When an N DB with two Si back bonds and one Ga back bond near the Si₃N₄/Al₀.₂₅Ga₀.₇₅N interfaces on the polar faces (1.5 Å into the amorphous Si3N4 from interface 1, the metal face, (0001), of Al0.25Ga0.75N against Si3N4, total charge 0, reaction: N-H + H′2 → N-H′ + HH′) is calculated with HISS (remark: one path at one site in one model; not checked against measurements), the IS energy vs. isolated neutral passivated site + H₂(g) is 0.81 eV, the saddle-point energy measured from the neutral passivated site and a gas-phase H₂ molecule at infinite separation is 2.42 eV and the ΔE of the final state (reference: passivated site alone at q = 0 and free H₂) is 0.81 eV.
We ran HISS on oxygen vacancy (V_O) in amorphous gallium zinc oxide with Ga:Zn = 1:2 (sample #3 (156 atoms), Fermi level at the CBM, relative to ½O₂) (remark: a learned potential made the glass; not checked against measurements; corrected for the glass's own relaxation) and found that its defect formation energy at the lowest-energy site, q = +2 is 4.22 eV.
When Ti-doped polar orthorhombic ZrO₂ (Pca2₁) with Ti on 12.5% of cation sites ((111)-oriented film at 0% biaxial strain, single Zr₂₈Ti₄O₆₄ special quasirandom structure, lowest unconstrained polarization-switching path found for 32 formula units) is calculated with r²SCAN+rVV10 (remark: not checked against measurements), the energy barrier for polarization reversal is 17.7 meV per formula unit.
When cleavage on the (001) plane of Rh₂Si in Pnma, No. 62 (Co₂Si-type cell with c > a > b, cleaved at a 0.80 Å layer spacing, leaving Rh atoms topmost on each face) is calculated with r²SCAN+rVV10 on r²SCAN geometries (remark: not checked against measurements; r2SCAN probably overstates the clean faces' magnetism), the work of cleavage into two relaxed (1×1) surfaces is 5.23 J/m2, the ideal work of separation W_sep to create two unrelaxed surfaces is 5.49 J/m2 and the peak cohesive stress in unrelaxed cleavage, approximated by the stress at r2SCAN's peak-stress opening is 30.9 GPa.